Calculated properties

Si: silicon with 2 C, 1 Ge and 1 H added, and 1 Si removed, in charge state −1, structure 1e8a7c by r2SCAN meta-GGA -> energy relative to the starting structure -1.03 eV